First-principles data

RuTiZrN3 (P312) by DFT (PBEsol) → bulk modulus 289 GPa
Mg2La2Li2Si3Ge (C2) by r²SCAN+SOC → density of states within about 0.2 eV of the Fermi level 0.435 states/eV per atom